Calculated properties

HSE06+BSE gives a free-standing 2D crystal of trigonal PtSSe [P-3m1, no. 164] (1 layer) a binding energy of the lowest direct exciton of 0.601 eV and an energy of the lowest bright exciton of 1.809 eV.
HSE06 gives a neutral palladium-site vacancy (V_Pd) (site 2 of 4) in trigonal Tl9Pd13 [P-3m1, no. 164] (44-atom cell, Tl-rich) (remark: doubtful: it includes the strain energy of another functional's geometry) a formation energy of 0.5 eV.
rVV10 predicts that a free-standing 2D crystal of monoclinic Sb4S3Te3 [P2/m, no. 10] (3 layers) (remark: doubtful) has a cleavage energy of 0.4 J/m².
rev-vdW-DF2 gives a tin dopant on an antimony site (Sn_Sb) in orthorhombic Ga2Hf5Sb [Fmmm, no. 69] (1 in 4) a density of states within about 0.4 eV of the Fermi level of 1.012 states/eV per atom.
HSEsol gives Rb2VF2Cl4 [C2/m] a calculated widest gap near the Fermi level of 2.973 eV, a calculated gap between filled and empty levels of 2.973 eV and a largest spin moment on one atom of 0.817 μB.
rev-vdW-DF2 predicts that monoclinic Mo2TaS6 [Cm, no. 8] has a volume of 18 Å³ per atom.
r2SCAN+D3(BJ)-ATM gives the (10-10) surface of Sr2Mg6Zn3 [P-62m] (22.1 Å film) (remark: doubtful) a density of states within about 0.2 eV of the Fermi level of 0.571 states/eV per atom.
PBEsol gives orthorhombic Al5GaP3Sb3 [Pmm2, no. 25] a formation energy of -0.3 eV per atom.